Calculations on the (110) surface of Zr2PdGa in P4/mmm (10.7 Å film) with r2SCAN+SOC yield a surface energy of 1.58 J/m². Calculations on a (112̄0)-oriented surface of Cu₂YAs₂ in P3̄m1 (6.0 Å thin film) with LDA (remark: doubtful: it includes the strain energy of another functional's geometry) yield a surface energy of 1.27 J/m². With SevenNet-0 (machine-learned potential), we obtain for a (111)-oriented surface of Co₆BSn₂ in Fm3̄m (4.3 Å thin film) a surface energy of 1.34 J/m². With SG4, we obtain for a (101̄0)-oriented surface of Ni₂CoMo₂Si₄ in P3̄m1 (6.5 Å thin film) (remark: doubtful: it includes the strain energy of another functional's geometry) a surface energy of 2.14 J/m². With HISS+SOC, we obtain for a (100)-oriented surface of Ni₅Nb₃Sb₅ in C2 (9.2 Å thin film) (remark: doubtful: it includes the strain energy of another functional's geometry) a surface energy of 1.81 J/m². With PBEsol, we obtain for a (112̄0)-oriented surface of AlCu₄Ni₂ in R3m (5.1 Å thin film) a surface energy of 1.91 J/m². With SOGGA, we obtain for a (100)-oriented surface of Sn₃TeSe₃ in P2₁/m (8.8 Å thin film) (remark: doubtful: it includes the strain energy of another functional's geometry) a surface energy of 0.20 J/m². With HSE03, we obtain for a (110)-oriented surface of Ru₃NbTaTi in P4mm (6.5 Å thin film) (remark: doubtful: it includes the strain energy of another functional's geometry) a surface energy of 2.61 J/m². With PBEsol, we obtain for a (100)-oriented surface of InLa₄Te₃ in I4/mmm (9.6 Å thin film) a surface energy of 0.56 J/m². With HSE06, we obtain for the (100) surface of Fr2HgF2Cl2 in I4/mmm (9.9 Å film) a surface energy of 0.15 J/m². With PBEsol, we obtain for a (112̄0)-oriented surface of PdAs₂O₆ in P3̄1m (9.8 Å thin film) (remark: doubtful: the cells may differ in a second way, such as a distortion that only some of them made, so their differences needn't come from the stated change) a surface energy of 0.94 J/m². Calculations on a (0001)-oriented surface of AlCu₂Ni₃ in P3̄m1 (18.5 Å thin film) with EAM (force field) yield a surface energy of 1.51 J/m². With optPBE-vdW, we obtain for a (112̄0)-oriented surface of Pd₂La₂SiAs in P6̄m2 (4.3 Å thin film) (remark: doubtful: it includes the strain energy of another functional's geometry) a surface energy of 1.23 J/m². With BEEF-vdW, we obtain for the (100) surface of ScNb2Si2 in P4/mbm (6.9 Å film) (remark: doubtful: it includes the strain energy of another functional's geometry) a surface energy of 2.61 J/m². With LDA, we obtain for a (010)-oriented surface of ZnCd₃S₃Te in Cm (4.1 Å thin film) (remark: doubtful: it includes the strain energy of another functional's geometry) a surface energy of 0.37 J/m². With r2SCAN, we obtain for a (101̄0)-oriented surface of Bi₂GaHf₆ in P6̄2m (6.6 Å thin film) a surface energy of 1.40 J/m². With PET-MAD-S 1.6 (machine-learned potential), we obtain for the (100) surface of Sc3GeN in P4/mbm (9.1 Å film) a surface energy of 1.46 J/m². With r2SCAN+D3(BJ), we obtain for the (0001) surface of HfPd3 in R-3m (4.6 Å film) a surface energy of 2.13 J/m². With LDA, we obtain for the (010) surface of BiAsS3 in Pnma (5.7 Å film) a surface energy of 0.61 J/m². With PET-OMAD-S (machine-learned potential), we obtain for a (001)-oriented surface of InZr₂N in Cmcm (6.9 Å thin film) a surface energy of 1.34 J/m². Calculations on a (010)-oriented surface of Ag₃O₄ in P2₁/c (13.8 Å thin film) with r2SCAN yield a surface energy of 1.12 J/m². Calculations on a (100)-oriented surface of Au₃BaGe in I4mm (4.7 Å thin film) with AM05 (remark: doubtful: it includes the strain energy of another functional's geometry) yield a surface energy of 0.88 J/m². With PBEsol, we obtain for a (010)-oriented surface of LiRb₂As in Cmcm (20.5 Å thin film) a surface energy of 0.54 J/m². Calculations on the (010) surface of Pd4Cu3In2 in C2/m (6.0 Å film) with optB88-vdW (remark: doubtful: it includes the strain energy of another functional's geometry) yield a surface energy of 1.44 J/m².